- reaction Ir(C2H4)2(acac)* → Ir(C2H4)(acac)* + C2H4* on Ir(211) precovered with 2.2 B per nm², 1.82 nm² cell, acac: acetylacetonate: r2SCAN+rVV10//rev-vdW-DF2 (remark: the same calculation in rev-vdW-DF2 missed its lab check on clean surfaces' barriers; DFT didn't follow the whole path) TS energy vs. gas-phase reactant -3.41 eV
- reaction Mo(C6H6)2* → Mo(cyclo[CCHCHCHCHCH])(C6H6)* + H* on Mo(321) precovered with 10.8 H per nm², periodic surface cell of 1.67 square nanometres: rev-vdW-DF2 (remark: this method missed its lab check on clean surfaces' barriers) TS energy vs. gas-phase reactant -2.78 eV
- surface reaction CH₃CH₂OH_ads → CH₃CHOH_ads + H_ads on Ru(0001) with 2.0 × 10¹⁴ cm⁻² of preadsorbed CH₂CHCHCH₂, periodic surface cell of 1.02 square nanometres: r2SCAN+rVV10//rev-vdW-DF2 (remark: the same calculation in rev-vdW-DF2 missed its lab check on clean surfaces' barriers; any barrier to entering the layer is left out) TS energy vs. gas-phase reactant -0.04 eV
- surface reaction RhH(CO)₄_ads → Rh(CO)₄_ads + H_ads on Rh(111) with 6.0 × 10¹⁴ cm⁻² of preadsorbed CO, periodic surface cell of 1.01 square nanometres: r2SCAN+rVV10//rev-vdW-DF2 (remark: the same calculation in rev-vdW-DF2 missed its lab check on clean surfaces' barriers; the layer rearranges into a higher form than its reference, and a lower one may exist; any barrier to entering the layer is left out; the slab's lower magnetic state isn't used) TS energy vs. gas-phase reactant -3.75 eV
- decomposition of Si₃H₈* to SiH₃SiHSiH₃* + H* over Ni/Si-terminated NiSi(111) in the presence of coadsorbed PF₃ (2.6 nm⁻²), periodic surface cell of 1.16 square nanometres: r2SCAN+rVV10//rev-vdW-DF2 (remark: the same calculation in rev-vdW-DF2 missed its lab check on clean surfaces' barriers; any barrier to entering the layer is left out) TS energy vs. gas-phase reactant -0.44 eV
- reaction Ru(CO)4* → Ru(CO)3* + CO* on Ru/Si-terminated CsCl-type RuSi(110) precovered with 10.3 H per nm², periodic surface cell of 0.97 square nanometres: r2SCAN+rVV10//rev-vdW-DF2 (remark: the same calculation in rev-vdW-DF2 missed its lab check on clean surfaces' barriers; the layer rearranges into a higher form than its reference, and a lower one may exist; only an estimate, as no saddle converged) TS energy vs. gas-phase reactant -3.29 eV
- elementary step MoO₂Cl₂* → MoO₂Cl* + Cl* on the Si termination of Mo₃Si(110) at 11.8 nm⁻² O precoverage, periodic surface cell of 1.35 square nanometres: r2SCAN+rVV10//rev-vdW-DF2 (remark: the same calculation in rev-vdW-DF2 missed its lab check on clean surfaces' barriers; the layer has a lower arrangement that the search missed; the surface itself rearranges; the layer rearranges into a higher form than its reference, and a lower one may exist; any barrier to entering the layer is left out) TS energy vs. gas-phase reactant -1.36 eV
- SiH₃N(CH₃)₂(ads) → SiH₂N(CH₃)₂(ads) + H(ads) on Si-terminated PtSi(011), axes b < a < c, at an Pt precoverage of 17.7 nm⁻², periodic surface cell of 1.58 square nanometres: rev-vdW-DF2 (remark: this method missed its lab check on clean surfaces' barriers; the saddle has no imaginary mode on a rigid slab) TS energy vs. gas-phase reactant -1.27 eV
- reaction AlH3(N(CH3)3)* → AlH3* + N(CH3)3* on Al-terminated RuAl(100) precovered with 2.5 Me-amd per nm², 1.61 nm² cell, Me-amd: N,N'-dimethylacetamidinate: RPBE//rev-vdW-DF2 (remark: any barrier to entering the layer is left out; only an estimate, as no saddle converged; the top lies below the separated reactants or products) TS energy vs. gas-phase reactant 0.07 eV
- Cu(dmap)2* → Cu(CH₃N(CH₃)CH₂C(CH₃)O)(dmap)* + H* on the Al-terminated θ-CuAl₂(001) slab precovered with 2.7 adsorbed CH₃CH(CH₂)CH₃ per nm², 1.83 nm² cell, dmap: 1-dimethylamino-2-propoxide: r2SCAN+rVV10//rev-vdW-DF2 (remark: the same calculation in rev-vdW-DF2 missed its lab check on clean surfaces' barriers; the surface itself rearranges; the search may have missed a lower arrangement of the layer; any barrier to entering the layer is left out) TS energy vs. gas-phase reactant -3.03 eV
- reaction Al(CH3)2Cl* → Al(CH3)Cl* + CH3* on Al/Ni-terminated NiAl(110) precovered with 2.4 dmap per nm², 1.64 nm² cell, dmap: 1-dimethylamino-2-propoxide: rev-vdW-DF2 (remark: this method missed its lab check on clean surfaces' barriers; the layer has a lower arrangement that the search missed; the barrier may be too high, as the path starts above the reactants' lowest state; the layer rearranges into a higher form than its reference, and a lower one may exist; any barrier to entering the layer is left out) TS energy vs. gas-phase reactant -0.32 eV
- reaction CoCp(CO)2* → CoCp(CO)* + CO* on Si-terminated CoSi2(111) precovered with 3.4 (Cp) per nm², periodic surface cell of 1.49 square nanometres: RPBE//rev-vdW-DF2 (remark: the barrier may be far too high, as the path may not begin at the reactant's lowest pose; the layer rearranges into a higher form than its reference, and a lower one may exist; the search may have missed a lower arrangement of the layer) TS energy vs. gas-phase reactant 3.01 eV